With DFT (PBEsol), we obtain for cubic titanium dioxide (Fm3̄m) (remark: doubtful) an E − E(P6422) of 124.2 meV atom⁻¹.